Calculated properties

formula, space group, system, functional, calculated band gap Eg [eV]
Ca₂H₆Os(111) surface, #225, film 8.3 angstroms in thickness, GGA-PBEsol, 2.73